BaGa2I6 (R3) (wavelength: 400, thickness: 2000, diameter: 80, bias: 5, gap: HSE06, bands: semilocal) was studied in a photodiode's simulation (drift-diffusion, with HSE06's gap and AMSET on r2SCAN's bands), where its quantum efficiency at a wavelength of 400 nm equals 0.00 % and its bandwidth-efficiency product (BEP) equals 0.00 GHz.